DFT results

- one Au atom on free-standing monolayer 1H-WSe2 with one W vacancy, where it lands from below: r²SCAN+rVV10 Bader charge of Au -0.02 e, Hirshfeld moment of Au 0.02 μB, net spin moment 1 μB, shortest Au-Se distance 2.50 Å, shortest Au-W distance 2.99 Å
- one Au atom on free-standing monolayer h-BN with a 21.8° tilt boundary of pentagons and heptagons, with B-B bonds, where it lands from above: r²SCAN+rVV10 Bader charge of Au -0.28 e, Hirshfeld moment of Au 0.51 μB, net spin moment 1 μB, shortest Au-B distance 2.20 Å
- one Au atom on free-standing graphene with a four-atom vacancy (one C plus its three nearest neighbours removed) whose 6 rim atoms each carry one H, where it lands: r²SCAN+rVV10 Bader charge of Au -0.08 e, Hirshfeld moment of Au 0.10 μB, net spin moment 1 μB, shortest Au-C distance 2.09 Å
- cubic Rh in Fm-3m, Au_Rh at the (111) CTB: r2SCAN Bader charge of Au (on the site nearest the fault plane) -0.28 e, distance from Au to its nearest atom (on the site nearest the fault plane) 2.727 Å, Bader charge of Au (far from the fault) -0.27 e, distance from Au to its nearest atom (far from the fault) 2.727 Å, relaxation volume (far from the fault) 3.6 Å³
- lone gold adatom on suspended monolayer 1H-MoSe2 with one oxygen dopant replacing an Se atom of the upper face, where it lands from below: r²SCAN+rVV10 Bader charge of Au -0.06 e, Hirshfeld moment of Au 0.53 μB, net spin moment 1 μB, shortest Au-Se distance 2.77 Å
- Mo2N in I41/amd, Au on Mo's site: r2SCAN Bader charge of Au -0.42 e, magnetic moment of Au 0.0 μB, relaxation volume 6.3 Å³, shortest Au-N distance 2.37 Å, shortest Au-Mo distance 2.68 Å
- cubic Mo in Im-3m, Au_Mo at the (112) CTB: r2SCAN Bader charge of Au (on the site nearest the fault plane) -1.16 e, distance from Au to its nearest atom (on the site nearest the fault plane) 2.788 Å, Bader charge of Au (far from the fault) -1.15 e, distance from Au to its nearest atom (far from the fault) 2.799 Å, relaxation volume (far from the fault) 1.6 Å³
- tetragonal WSi2 in I4/mmm, Au_i defect: r2SCAN Bader charge of Au -2.64 e, magnetic moment of Au 0.0 μB, relaxation volume 28.9 Å³, shortest Au-Si distance 2.23 Å, shortest Au-W distance 2.67 Å